| Crystal | Space group | System | Functional | Remark | Result |
|---|---|---|---|---|---|
| Ni2Al3 | P-3m1, #164 | O at a vacancy of Ni near Ni on Al's site, one Al(2d) atom replaced | RPBE | not checked against measurements | formation energy relative to that of interstitial O next to a vacancy of Al, vacancy on the 2d Al site -0.62 eV |
| reaction Ta(NH2)Cp2* → TaCp2* + NH2* on N-terminated ε-TaN(10-11) | - | - | rev-vdW-DF2 | this method puts whole depositions too far uphill | energy change of the surface reaction, each species adsorbed on its own -1.29 eV |
| reaction SiH3CH3* → SiH2CH3* + H* on Si-terminated IrSi(011) (axes b < a < c) precovered with 2.5 CH2CHCH2 per nm² | - | 1.57 nm² of surface per periodic cell | RPBE//rev-vdW-DF2 | any barrier to entering the layer is left out | transition-state energy referenced to the vapor-phase reactant 1.05 eV |
| thermal ALD of CuAl2 on Al/Cu-terminated θ-CuAl2(101) from [Cu(Me-amd)]2, then Al(N(CH3)2)3, then H2 | - | doses: 10 Pa for 2 s then 100 Pa for 10 s then 100 Pa for 10 s, with 5 s purges, Me-amd: N,N'-dimethylacetamidinate | a mean-field microkinetic model on optB88-vdW//rev-vdW-DF2 (worse than guessing on published processes) | this model missed its lab check; growth from the precursor alone may be false; the precursor already loosens a ligand as it lands; the model has no sink for the precursor's carbon, so any that stays limits growth; saturation is unsure, as dense layers rebuild the surface; no growth of CuAl2, with solid C favoured; that may be false, as this functional puts deposition too far uphill | net GPC (Al, 100 °C) 0.00 atoms/nm²; net GPC (Cu, 100 °C) 0.020 atoms/nm² |